DFT results

When substitutional Se on the S site (site 2 of 3) in Pb3SnS4 in Pmn21 (1 of 16 replaced) is calculated with DFT-LDA (remark: doubtful: it includes the strain energy of another functional's geometry), the substitution energy is 0.23 eV. When substitutional Li on the Zn site (site 1 of 2) in CrZn6 in I4/mmm (1 of 24 replaced) is calculated with hybrid DFT (HSE06), the density of electronic states g(E) within roughly 0.4 eV on either side of the Fermi level is 0.293 states/eV per atom, the near-E_F spin polarization is -1.32 %, the net spin magnetisation per cell is 0.181 μB and the maximum site-projected spin moment is 3.731 μB. When the (001) facet of Nb2B3 in Cmcm (7.8 Å thick) is calculated with vdW-DF-C09, the vacuum work function is 4.09 eV. We ran DFT (r2SCAN) on the (100) surface of Hf2PtAu in P21/m (10.2 Å film) and found that its surface formation energy is 1.73 J m⁻². We ran DFT (PBEsol) on substitutional Te on the Sb site (site 3 of 4) in In6PAsSb4 in P1 (1 of 8 replaced) and found that its computed E_LUMO − E_HOMO is 0.000 eV. When ordered Sc0.6Ga0.4N in Immm is calculated with DFT (PBEsol), the ΔH_f is -1.24 eV per atom. When substitutional Ti on the Zr site in Hf2ZrFe9 in R-3m (1 of 4 replaced) is calculated with DFT (r2SCAN) (remark: doubtful), the length of lattice vector a is 4.937 Å, the lattice parameter c is 23.85 Å, the average of the 20 shortest interatomic distances from the doping site is 3.087 Å and the lattice volume change on a per-atom basis is -0.442 %. We ran DFT (r2SCAN) on substitutional Cd on the Al site (next to 6 Al, 2 Mo, 2 Rh and 2 W) in WMoRhAl5 in P4/mmm (1 of 20 replaced) and found that its substitution energy is 1.60 eV. We ran MS1 on a neutral missing Sb atom (site 3 of 5) in Sb10Se3 in R-3m (52-atom simulation cell) and found that its density of electronic states g(E) within roughly 0.4 eV on either side of the Fermi level is 0.239 states/eV per atom. We ran rMS-RPBEl on the (001) surface of Mg2IrZn2 in C2/c (13.2 Å film) and found that its density of electronic states g(E) within roughly 0.2 eV on either side of the Fermi level is 0.258 states/eV per atom. When a neutral interstitial H atom in NbWMo2C2 in P21 (24-atom simulation cell) is calculated with DFT (r2SCAN), the maximum host-atom displacement is 0.053 Å. We ran hybrid DFT (HSE06) on substitutional Pb on the Zr site in B1 ZrC (1 of 16 replaced) and found that its substitution energy is 8.03 eV. We ran r2SCAN+SOC on neutral Au on the Pd site (next to 2 Au and 6 Sn) in Pd2AuAgSn4 in P2/m (supercell size: 32 atoms, reference: pure elements) (remark: doubtful: it includes the strain energy of another functional's geometry) and found that its formation enthalpy is 0.77 eV. When W2MoS5Te in P3m1 is calculated with BEEF-vdW, the computed largest E_g near the Fermi energy is 0.531 eV and the computed E_LUMO − E_HOMO is 0.531 eV. We ran MS-PBEl on the (100) facet of Pd2TeSe2S in P21 (18.3 Å thick) and found that its vacuum work function is 4.28 eV. We ran hybrid DFT (HSE06) on substitutional Zr on the Pd site in L12 Pd3Sn (1 of 24 replaced) (remark: doubtful: it includes the strain energy of another functional's geometry) and found that its substitution energy is -0.25 eV. We ran DFT (r2SCAN) on the (010) facet of Rb2NaMnO4 in P21/m (11.9 Å thick) and found that its maximum site-projected spin moment is 1.548 μB. When the (001) facet of LaRhGe in C2/m (10.4 Å thick) is calculated with r2SCAN+SOC (remark: doubtful: it includes the strain energy of another functional's geometry), the surface formation energy is 0.86 J m⁻². We ran OFR2 on Zr4C2SO in C2/m and found that its computed band gap is 0.00 eV. When Hf3Cu5 in P4/mmm is calculated with DFT (r2SCAN), the density of electronic states g(E) within roughly 0.4 eV on either side of the Fermi level is 0.534 states/eV per atom. When a neutral missing Mo atom in NbMoN in P4/nmm (supercell size: 24 atoms, reference: pure elements) is calculated with LAK (remark: doubtful: it includes the strain energy of another functional's geometry), the formation enthalpy is 2.75 eV. We ran SCAN on a neutral missing Hf atom in HfSnO4 in I-4m2 (supercell size: 30 atoms, reference: pure elements) (remark: doubtful: it includes the strain energy of another functional's geometry) and found that its formation enthalpy is 18.95 eV. We ran vdW-DF3-opt1 on the (110) facet of Pt3Au in P4/mmm (3.9 Å thick) and found that its density of electronic states g(E) within roughly 0.2 eV on either side of the Fermi level is 1.891 states/eV per atom. When the (100) facet of Pb2CdSeTe2 in Imm2 (8.7 Å thick) is calculated with vdW-DF2, the EA is 4.57 eV. We ran DFT (r2SCAN) on the neutral Sn self-interstitial in GeSi6C6Sn in Cm (28-atom simulation cell) and found that its density of electronic states g(E) within roughly 0.4 eV on either side of the Fermi level is 0.144 states/eV per atom. When a free-standing 2D crystal of HfTaSe2Te2 in C2/m (thickness of 2 layers) is calculated with r2SCAN+D3(BJ), the cleaving energy is 0.42 J m⁻². When the (100) facet of LaNi9In2 in P4/mbm (4.1 Å thick) is calculated with AM05 (remark: doubtful: it includes the strain energy of another functional's geometry), the surface formation energy is 2.16 J m⁻². We ran PET-OMat-S (machine-learned potential) on a neutral C vacancy in Ti3Cr2C2N3 in R-3m (40-atom cell, from the pure elements) and found that its formation enthalpy is 0.29 eV. When substitutional Bi on the Mg site in wurtzite MgSe (1 of 24 replaced) is calculated with DFT-LDA (remark: doubtful: it includes the strain energy of another functional's geometry), the substitution energy is 3.76 eV. When Al2AsN in Cm is calculated with BLYP, the average electron effective mass is 0.18 m_e. We ran DFT (r2SCAN) on neutral Al on the Cu site in IrCu2Al9 in P4/mmm (48-atom simulation cell) and found that its density of electronic states g(E) within roughly 0.4 eV on either side of the Fermi level is 0.334 states/eV per atom. We ran hybrid DFT (HSE06) on Pd2AgZn in P4/mmm and found that its density of electronic states g(E) within roughly 0.4 eV on either side of the Fermi level is 0.194 states/eV per atom, its shear modulus (VRH average) is 45.10 GPa, its polycrystalline Young's modulus (Hill) is 121.2 GPa, its elastic constant C11 is 178.3 GPa, its elastic constant C12 is 90.11 GPa and its elastic constant C13 is 119.0 GPa.